We ran harmonic transition-state theory on RPBE//rev-vdW-DF2 on the loss of one H atom from adsorbed HCHO to the Ir(111) surface, leaving HCO* and H*, at a chlorine precoverage of 7.8 atoms per nm² (1.03 nm² cell) (remark: the layer rearranges into a higher form than its reference, and a lower one may exist; the search may have missed a lower arrangement of the layer) and found that its log10 kb (s⁻¹ per site, unit coverages) at 300 °C is 5.5.
We ran harmonic transition-state theory on r2SCAN+rVV10//rev-vdW-DF2 on Si3H8* → SiH3SiH2SiH2* + H* on Cl-precovered Ni/Si-terminated NiSi(111) (6.9 Cl/nm²) (1.16 nm² cell) (remark: the same calculation in rev-vdW-DF2 missed its lab check on clean surfaces' barriers; the layer rearranges into a higher form than its reference, and a lower one may exist) and found that its log10 kb (s⁻¹ per site, unit coverages) at 300 °C is 9.0.
When N2O* → N2* + O* on Mo(110) already carrying 2.7 × 10¹⁴ CH2CHCH2/cm² (1.12 nm² cell) is calculated with harmonic transition-state theory on RPBE//rev-vdW-DF2, the log10 kb (s⁻¹ per site, unit coverages) at 300 °C is -13.9 and the log10(reaction probability per collision from the gas) at 300 °C, site blocking by the layer ignored is 0.0.
We ran harmonic transition-state theory on rev-vdW-DF2 on the reaction Si3H8* → SiH3SiH2SiH2* + H* on Si-terminated CoSi2(111) precovered with 2.7 Me-amd per nm² (1.49 nm² cell, Me-amd: N,N'-dimethylacetamidinate) (remark: this method missed its lab check on clean surfaces' barriers; the layer rearranges into a lower form than its reference; the layer has a lower arrangement that the search missed) and found that its log10 kb (s⁻¹ per site, unit coverages) at 300 °C is -0.9.
When the reaction HI* → H* + I* on Ru(0001) precovered with 2.5 acac per nm² (1.59 nm² cell, acac: acetylacetonate) is calculated with harmonic transition-state theory on rev-vdW-DF2 (remark: this method missed its lab check on clean surfaces' barriers; the layer rearranges into a higher form than its reference, and a lower one may exist; a lower path, on which other bonds change too, may exist; the saddle is mainly another motion than the bond's breaking), the log10 kb (s⁻¹ per site, unit coverages) at 300 °C is -11.6.
We ran harmonic transition-state theory on r2SCAN+rVV10//rev-vdW-DF2 on the reaction SiH2Cl2* → SiH2Cl* + Cl* on Si-terminated NbSi2(10-12) precovered with 3.9 N(CH3)2 per nm² (1.53 nm² cell) (remark: the same calculation in rev-vdW-DF2 missed its lab check on clean surfaces' barriers; the surface itself rearranges; the barrier may be far too high, as the path may not begin at the reactant's lowest pose; the layer rearranges into a higher form than its reference, and a lower one may exist; getting through the layer probably has a higher barrier; the saddle is mainly another motion than the bond's breaking; further bonds break past the saddle) and found that its log10 kb (s⁻¹ per site, unit coverages) at 300 °C is 2.1.
When the reaction SiClI2* → SiClI* + I* on Si-terminated C49-TiSi2(021) (axes a < c < b) is calculated with harmonic transition-state theory on RPBE//rev-vdW-DF2 (remark: the surface itself rearranges; further bonds break past the saddle), the log10 kb (s⁻¹ per site, unit coverages) at 300 °C is 2.5.
We ran harmonic transition-state theory on RPBE//rev-vdW-DF2 on the reaction CO2* → CO* + O* on Rh(211) precovered with 9.4 CO per nm² (1.07 nm² cell) and found that its log10 kb (s⁻¹ per site, unit coverages) at 300 °C is 5.0 and its log10(reaction probability per collision from the gas) at 300 °C, site blocking by the layer ignored is -25.2.